ScTlSe2 (space group P6_3/mmc)
functional: r²SCAN
remark: without LO-TO splitting
top zone-centre optical mode: 291 cm⁻¹